{"compound": "Cl substituting for Co at the CoAl(110)/Si-terminated 3C-SiC(111) coincidence interface", "system": "areal solute density 1/0.90 nm⁻², commensurate 8:11 surface cells, θ = 12.4°, ε(SiC) = 3.1%, -3.3%", "method": "DFT-r2SCAN", "remark": "not checked against measurements; an idealized interface, with no sites tried inside the SiC; may not be fully relaxed; the host has moments that may be an artifact; the interface was relaxed in a higher electronic state; includes a transfer of charge that parted faces wouldn't have", "energy change on moving a substitutional solute atom from bulk CoAl to the SiC fracture surface [eV]": -7.12}